Calculated properties

Crystal  Case  Method  Remark  Result
SiMe3(OEt) adsorbed on amorphous SiO2 with 4.1 Si-CH3 per nm²  coverage 0.69 per nm², intact  rev-vdW-DF2//r2SCAN+rVV10  not checked against measurements; one small patch, and a learned potential made the glass  adsorption energy (negative if bound) -0.51 eV
N on O's site in amorphous InGaZnO4 of low density (4.75 g/cm³)  at an O site originally bonded to Ga at 1.86 Å, Zn at 1.96 Å, Zn at 2.00 Å, Zn at 2.07 Å  HSE06 (relaxed in HSE06)  a learned potential made the glass; not checked against measurements, and a related check on crystals missed; one site in one model  transition level below conduction band (+1/0) 1.51 eV; transition level below conduction band (0/-1) 1.08 eV; transition level above valence band (+1/-1) 1.01 eV; transition level above valence band (+1/0) 0.79 eV; transition level above valence band (0/-1) 1.23 eV
Si  defect pair of a bismuth substitutional and a carbon substitutional, charge -1, Cs but nearly C3v symmetry, local vibrational mode: the 2nd highest of 2  r2SCAN  -  isotope shift of the harmonic wavenumber (¹³C in place of ¹²C at the defect's C) -23.1 cm-1; isotope shift of the harmonic wavenumber (³⁰Si in place of ²⁸Si at a Si 1.90 Å from the defect's C) -2.7 cm-1
adsorbed SiCl on Ru(0001)  -  rev-vdW-DF2  -  shortest bond from adsorbate Si to surface Ru 2.37 Å; Si-Cl bond length within the adsorbate 2.06 Å
a free-standing (001) film of 6 cation layers cut from tetragonal (P42/nmc) HfO2  indexed on a 3.6 × 3.6 × 5.2 Å cell, with 2 HF taken up on each face per 25 Å² cell  LDA on r2SCAN+rVV10 geometries  not checked against measurements; it may have no barrier to the lower form; sensitive to the arrangement of H; only metastable  magnitude of the difference between its faces' vacuum levels 0.01 eV